First-principles data

When GeSi$_{7}$ (R-3m) is calculated with the study of doping limits (r²SCAN, against HSE06's band edges), the n-type doping limit below the conduction band minimum is -1.19 eV and the p-type Fermi level limit above E$_{v}$ is -1.44 eV.